Simulation summary

According to r2SCAN meta-GGA, a substitutional carbon atom adjacent to a substitutional antimony atom in Si (defect charge of -1) (remark: such values missed their lab check; one k-point can split like atoms by about 0.3 eV; the frozen core may make Si's shifts 10 to 20% too large) has an initial-state Si 2p binding-energy shift from the perfect crystal (mean over 3 atoms 4.5 Å from the defect's centre) of -0.43 eV, an initial-state Si 2p binding-energy shift from the perfect crystal (mean over 2 atoms 4.7 Å from the defect's centre) of -0.29 eV and an initial-state Si 2p binding-energy shift from the perfect crystal (mean over 3 atoms 5.2 Å from the defect's centre) of -0.31 eV.